{"compound": "NbMn2Ga", "space_group": "Fm-3m", "system": "spins ferromagnetic", "method": "AM05", "DOS within ~0.4 eV of EF [states/eV per atom]": 0.791, "spin polarization ratio near the Fermi energy [%]": -71.27, "maximum atom-resolved spin moment [μ_B]": 1.149}
{"compound": "BaNbAs2O8", "space_group": "P-3m1", "method": "MS-B86bl", "DOS within ~0.4 eV of EF [states/eV per atom]": 0.287}